Calculated properties

| Formula | Case | Functional | Remark | Result |
|---|---|---|---|---|
| gas-phase dissociation BH2(NMe3)⁺ → BH(NMe3)⁺ + H | - | ωB97M-V//ωB97X-D3(BJ) | not checked against measurements | dissociation energy at 0 K 4.72 eV |
| SnO2 in the amorphous state | reaction Sn-O + HF → Sn-F + H-O of one molecule with one Sn-O bond, lowest identified by screening such bonds | r2SCAN+rVV10 | this method missed its lab check on reaction energies; a learned potential made the glass; the search is unsure in glasses with a metal; the attacked bond doesn't fully break | reaction energy (from the free gas and the empty glass, negative if favourable) -1.84 eV |
| Pt(MeCp)Me3 adsorbed on Ir(111), with a quarter layer of O in fcc hollows (2×2) | adsorbed without dissociation, 0.98/nm² | r2SCAN+rVV10 | - | shortest bond from adsorbate C to surface Ir 2.26 Å; largest change in Pt-C bond length on adsorption 0.098 Å; largest change in C-C bond length on adsorption 0.060 Å; largest change in C-H bond length on adsorption 0.018 Å |
| an N vacancy near the interface of Si3N4 on the polar faces of GaN | 0.8 Å into the GaN from interface 2, the N face, (000-1), of GaN against Si3N4, total charge +2, reaction: H in the N vacancy → the vacancy + H on a nearby anion | r2SCAN meta-GGA | one path at one site in one model; not checked against measurements | forward barrier 1.80 eV; reverse barrier 3.43 eV; reaction energy (final less initial state) -1.64 eV |
| vapor-phase conversion of NbCl5 to Nb(N(CH3)2)Cl4 by protonolysis with HN(CH3)2 (byproduct HCl) | - | transition-state theory with Eckart tunneling on PW6B95-D3(BJ)//ωB97X-D3(BJ) | the same calculation in ωB97M-V missed its lab check on rates | log10 of the rate constant in cm³ molecule⁻¹ s⁻¹ (100 °C, high-pressure limit) -19.7; log10 of the rate constant in cm³ molecule⁻¹ s⁻¹ (200 °C, high-pressure limit) -18.6; log10 of the rate constant in cm³ molecule⁻¹ s⁻¹ (300 °C, high-pressure limit) -17.8; log10 of the rate constant in cm³ molecule⁻¹ s⁻¹ (400 °C, high-pressure limit) -17.2 |
| SiGe (F-43m) with Ga on 0.926% of the Si sites (2.2×10²⁰ cm⁻³) | ordered alloy, periodic array of neutral dopants, at the undoped r2SCAN lattice, no spin-orbit coupling | LAK on r2SCAN geometries | not checked against measurements | energy of the conduction valley at L relative to the band edge (undoped host) 0.451 eV; change on doping in the energy of the conduction valley at L relative to the band edge 0.000 eV |
| amorphous multicomponent oxide with In, Ga and Zn cations in a mole ratio of 1:1:2 | Zn atom (bonded to 4 O; 3.62 Å from the defect) at an O vacancy holding one H (charge +1; as H on metal; the missing O was bonded to 2 Ga and 1 Zn; nearest metals Ga at 1.8 Å, Ga at 2.1 Å, Ga at 3.2 Å, Zn at 3.4 Å and Zn at 3.4 Å) | r2SCAN meta-GGA | such values missed their lab check; a learned potential made the glass; includes a lasting rearrangement of the glass | quadrupole coupling C_Q of ⁶⁷Zn -15.2 MHz; field-gradient asymmetry η 0.33 |
| vacant O site in amorphous Ga–Zn oxide (Ga:Zn = 1:5) | N = 150 atoms, sample 1 | HISS | a learned potential made the glass; not checked against measurements | long-range migration barrier from the deepest site (charge +2) 1.58 eV |